Ba₂HgIn₃ in Cm was studied in r²SCAN, where its shear modulus equals 22 GPa and its Young's modulus equals 55 GPa.
Within r²SCAN, Cu2CdIn2Se5 in C2221 is found to have an electronic permittivity by r2SCAN of 11.99.
Within HSE06 with spin–orbit coupling, an AlSb/In₀.₇₅Al₀.₂₅As₀.₆₂₅Sb₀.₃₇₅ heterostructure, coherently strained to (001)-oriented AlSb is found to have an electron barrier from the first layer into the second of -1.01 eV, a hole barrier from the first layer into the second of -0.0502 eV, a theoretical first layer's gap of 1.54 eV and a theoretical second layer's gap of 0.487 eV.
Within r2SCAN+rVV10, I4/m Hf5Te4(100) on P4/mmm FePt(100) is found to have a work of separation of 3.08 J/m², a shortest distance across of 2.64 Å and a contact potential of -1.35 eV.